DFT results

α-cristobalite SiO2(101) slab with 4.9 single Si–OH groups per square nanometer of surface, reaction O-Zr(C5H5)(OH)2* + H2O → O-Zr(OH)3* + CpH (co-reactant's ligand exchange; following O-H* + ZrCp(NMe2)3 → O-Zr(C5H5)(NMe2)2* + HNMe2 and then O-Zr(C5H5)(NMe2)2* + H2O → O-Zr(C5H5)(NMe2)(OH)* + HNMe2 and then O-Zr(C5H5)(NMe2)(OH)* + H2O → O-Zr(C5H5)(OH)2* + HNMe2; the grafted Zr is bonded to one O of the surface), 1.63 nm² supercell by r²SCAN+rVV10 -> final length of the Zr-O bond formed in the reaction 1.96 Å
Ge(100)-(2×1), with one OH and one H on each dimer, and every OH on the same side of the row, reaction O-H* + ZrCp(NMe2)3 → O-Zr(C5H5)(NMe2)2* + HNMe2 (first ligand exchange), 1.28 nm² cell by r²SCAN+rVV10 -> Zr–O distance for the bond formed in the reaction, in the product 1.95 Å